[TASK] Si vacancy near the SiO2-covered polar faces of 4H-SiC, 3.8 Å beneath the SiO2-covered (000-1) C face of 4H-SiC, interface 2, site coordinated to 4 C (remark: one site in one model; the same calculation in HSE06 missed its lab check): E(-1/-2) − E_V in terms of the 4H-SiC valence band edge = 2.01 eV, E(-2/-3) − E_V in terms of the 4H-SiC valence band edge = 2.58 eV
[RPBE//rev-vdW-DF2] the reaction Rh(acac)(cod)* → Rh(CH3C(O)CHC(CH2)O)(cod)* + H* on Rh(111) precovered with 10.2 H per nm², 1.57 nm² cell, acac: acetylacetonate, cod: 1,5-cyclooctadiene (remark: the reactant is unbound in this method, so this means little): energy barrier for the surface reaction from the adsorbed initial state = 0.68 eV